Compound	Space group	Method	Result
tetragonal Al2Ir2MgMnTi2	P-4m2, tetragonal	r2SCAN	Ti 3d partial density of states at the Fermi level per eV per Ti atom 0.41; Mn 3d partial density of states at the Fermi level per eV per Mn atom 0.60; Ir 5d partial density of states at the Fermi level per eV per Ir atom 0.10; Al 3p partial density of states at the Fermi level per eV per Al atom 0.085
monoclinic O4PSn2	C2, monoclinic	r2SCAN+rVV10	Sn 5s partial density of states at the Fermi level per eV per Sn atom 0.051; Sn 5p partial density of states at the Fermi level per eV per Sn atom 0.15; P 3p partial density of states at the Fermi level per eV per P atom 0.005; O 2p partial density of states at the Fermi level per eV per O atom 0.010
orthorhombic AlHfZn	Imma, orthorhombic	r2SCAN	Hf 5d partial density of states at the Fermi level per eV per Hf atom 1.09; Zn 3d partial density of states at the Fermi level per eV per Zn atom 0.020; Al 3p partial density of states at the Fermi level per eV per Al atom 0.19
Ba3Au2Sn3	Cmcm	r2SCAN	Ba 5d partial density of states at the Fermi level per eV per Ba atom 0.63; Au 5d partial density of states at the Fermi level per eV per Au atom 0.13; Sn 5s partial density of states at the Fermi level per eV per Sn atom 0.018; Sn 5p partial density of states at the Fermi level per eV per Sn atom 1.06